Calculated properties

crystal	symmetry	case	functional	remark	result	measured
ordered Sc0.5In0.5N	P4/mmm	uniaxially strained by +1% along [001]	PBE+D3(BJ)-ATM	-	strain energy per atom 0.852 meV atom⁻¹; tension-positive uniaxial stress 2.234 GPa	-
ruthenium	-	applied [0001]–[1-100] shear of +1.12%	DFT (PBEsol)	without LO-TO splitting	maximum zone-center phonon frequency (no LO-TO splitting) 264 cm⁻¹	-
W4CrN5	I4/m	under 3 GPa	PET-OMat-S (machine-learned potential)	-	cell volume per atom 10.0 A^3/atom	-
PdAu	R-3m	uniaxially strained by -1.2% along [1-100]	DFT (PBEsol)	-	avg. Fermi velocity v_F 5.098 10⁵ m/s; strain energy per atom 0.803 meV atom⁻¹; tension-positive uniaxial stress -1.452 GPa	-
4H-silicon carbide	-	uniaxially strained by +1% along [0001], zero transverse strain	Vashishta (force field)	-	strain energy per atom 1.424 meV atom⁻¹; tension-positive uniaxial stress 4.310 GPa	-
frankdicksonite (barium fluoride)	-	-	DFT (PBE)	-	lowest zone-center optical phonon frequency (negative if imaginary) 166.4 cm⁻¹; mean high-frequency relative permittivity 2.329	electronic permittivity 2.1
Mg2Zn3O5	I-4m2	-	SevenNet-0 (machine-learned potential)	-	lowest zone-center optical phonon frequency (negative if imaginary) 93.41 cm⁻¹	-
rock-salt HfC	Fm-3m	+2% biaxial strain in the (001) plane	r2SCAN meta-GGA	-	lowest zone-center optical phonon frequency (negative if imaginary) 359.6 cm⁻¹	-
HfAlC2	R-3m	biaxial ε_∥ = -1%, (0001) plane	LAK	-	density of electronic states g(E) within roughly 0.2 eV on either side of the Fermi level 0.508 states/eV per atom; avg. Fermi velocity v_F 4.697 10⁵ m/s; strain energy per atom 3.268 meV atom⁻¹; mean in-plane normal stress in the tension-positive convention -4.485 GPa	-
carbon	-	ultrathin sheet, in-plane ε_xx = ε_yy = +0.5%	HSE06 hybrid DFT	doubtful: it includes the strain energy of another functional's geometry	strain energy per atom 2.970 meV atom⁻¹	-
HfZrO4	Pc	+0.75% biaxial strain in the (010) plane	DFT (PBE)	-	cell volume per atom 11.5 A^3/atom	-
TiTaCo3Al3	Pmm2	-	DFT-LDA	doubtful: it includes the strain energy of another functional's geometry	ΔH_f -0.26 eV/atom	-
BiNbO4	I-4m2	at 10 GPa	DFT (PBE)	-	(V − V_0)/V_0 -6.032 %	-
VTaC2	R-3m	+1% biaxial strain in the (0001) plane	DFT (PBE)	-	cell length a 3.107 Å; lattice constant c 14.78 Å; density 10.32 g/cm^3; mean nearest-neighbour (NN) spacing 2.160 Å; minimum distance from Ta to its nearest neighbors 2.209 Å; longest Ta bond length in the first coordination shell 2.209 Å	-
TaNSe	P21/c	-	PET-MAD-S 1.6 (machine-learned potential)	-	cell volume per atom 14.7 A^3/atom	-
BaCeNCl3	Ima2	biaxial ε_∥ = +3.6%, (001) plane	PET-OMat-S (machine-learned potential)	-	strain energy per atom 9.740 meV atom⁻¹; mean in-plane normal stress in the tension-positive convention 1.285 GPa	-